With detailed balance with unit sticking on rev-vdW-DF2, we obtain for the MoOBr$_{3}$ adsorbate on Mo(110) (remark: this method missed its lab check on binding energies) a log10 of the thermal desorption rate constant k$_{des}$ in s⁻¹ at 200 °C of -43.2, a log10 of the thermal desorption rate constant k$_{des}$ in s⁻¹ at 300 °C of -32.4 and a log10 of the thermal desorption rate constant k$_{des}$ in s⁻¹ at 400 °C of -24.8.